Computed values

[PBEsol] Cr2AsTe6 in P-31m: average volume per atom = 25.2 A^3/atom